Calculated properties

With GGA-PBEsol, we obtain for YScSi2O7 (C2) (+3% equibiaxial strain in (010)) a lattice parameter a of 6.881 Å, a lattice constant b of 8.398 Å, a lattice parameter c of 4.822 Å, a calculated density of 3.676 g cm⁻³, a mean nearest-neighbour distance of 1.736 Å and a shortest center-to-vertex distance in the Y coordination polyhedron of 2.221 Å. With GGA-PBE, we obtain for SnGeSi2O8 (P3m1) a theoretical min. direct gap of 2.867 eV.